Formula & Symmetry & System & Functional & Work function [eV] \\
\hline
MgLa3Al & - & (001) thin film, ~11 Å thick ({110} of the parent tetragonal lattice), outermost La replaced by Lu & GGA-PBEsol & 3.5 \\
(010)-oriented Y6Au5Sn surface & Cmmm & 22.8 Å thick film & HSE & 3.4 \\
(100)-oriented BaAgGaGe2 surface & I-4m2 & 9.2 Å thick film & r²SCAN & 3.4 \\
(100)-oriented Zr2Co2Sn surface & P4/mbm & 10.6 Å thick film & r²SCAN & 3.4 \\